{"compound": "a vacancy of Pb paired with a vacancy of O at the 180° domain wall on (100) in tetragonal PbTiO3", "system": "with a and b clamped to SrTiO3, charge 0, defect at (0, 0, 0) and (-0.5, -0.5, 0) of the non-polar parent's cell, one defect per 65 Å² of wall, wall moving held flat", "method": "HSE06 on r2SCAN+rVV10 geometries", "remark": "not checked against measurements; may not be converged with the cell's length", "activation energy for motion of an equal area of pristine domain wall [eV]": 0.402}
{"compound": "InGaZnO4 with an amorphous structure", "system": "O atom (bonded to 2 In and 1 Ga; 3.79 Å from the defect) at an O vacancy holding two H (charge +2; as one H on metal and a hydroxyl; the missing O was bonded to 3 In; nearest metals In at 2.0 Å, In at 2.1 Å, In at 2.3 Å, Zn at 3.1 Å and In at 3.2 Å)", "method": "LAK on r2SCAN geometries", "remark": "such values missed their lab check; a learned potential made the glass", "C_Q(¹⁷O) [MHz]": 5.47}
{"compound": "180° domain wall on the (10-10) plane in wurtzite MgSe", "system": "the zigzag inversion boundary IDB*, at -3% biaxial strain across the polar axis", "method": "r2SCAN+rVV10", "remark": "this method missed its lab check", "wall-normal expansion [pm]": 7}
{"compound": "amorphous 2:1:1 indium-gallium-zinc oxide", "system": "O atom (bonded to 2 In, 1 Ga and 1 Zn; 3.71 Å from the defect) at interstitial H (charge +1; as a hydroxyl; nearest metals Ga at 2.5 Å, In at 2.7 Å, In at 3.0 Å, In at 3.3 Å and Zn at 3.5 Å)", "method": "DFT-r2SCAN", "remark": "not checked against measurements; a learned potential made the glass; without the cell's charged background, about 0.2 eV higher per unit of positive charge; with the core hole its sign may differ", "initial-state O 1s core-level binding energy shift relative to the O average in the defect-free film [eV]": 0.31, "change in the atom's initial-state O 1s binding energy on introducing the defect [eV]": 0.11}